PBEsol run on rhombohedral C1 N1 Na1 O1 [R3m] finished: lattice parameter a = 3.608 angstrom, c lattice constant = 15.10 angstrom, theoretical density = 1.902 g cm⁻³, mean nearest-neighbor separation = 1.511 angstrom, shortest Na–neighbor distance in the first coordination shell = 2.433 angstrom, d_max from Na to its first coordination shell = 2.486 angstrom; vs lab value: a = 3.576, c = 15.1 Å, density 1.937 g/cm³ (F5_1 type)
HSE06+D3 run on monoclinic Mo3 S4 Se2 [Cm], -1.5% biaxial strain parallel to (001) finished: lattice parameter a = 15.41 angstrom, unit-cell parameter b = 3.131 angstrom, c lattice constant = 7.350 angstrom, theoretical density = 5.855 g cm⁻³, mean nearest-neighbor separation = 2.401 angstrom, shortest Mo–neighbor distance in the first coordination shell = 2.374 angstrom